Computed values

HSE run on Au₂Cs₄SbP [No. 38] finished: theoretical density = 5.655 g/cm^3, mean nearest-neighbour distance = 3.082 Å, length of lattice vector a = 7.100 Å, b-axis length = 11.39 Å, cell parameter along the c axis = 7.829 Å, average distance from the Sb site to its 2 nearest neighbors = 2.679 Å